First-principles data

Formula & Symmetry & System & Method & Remark & E_form [eV] \\
\hline
ordered In₀.₅Ga₀.₅As₀.₈₇₅Sb₀.₁₂₅ & Pm, No. 6 & point defect V_Ga⁰ (site 1 of 4), pure-element reservoirs, 32-atom supercell & r2SCAN+D4 & doubtful & 2.63 \\
YPt₃Ni₂ & P6/mmm, No. 191 & point defect V_Ni⁰, pure-element reservoirs, 36-atom supercell & vdW-DF-C09 & doubtful: it includes the strain energy of another functional's geometry & 1.16 \\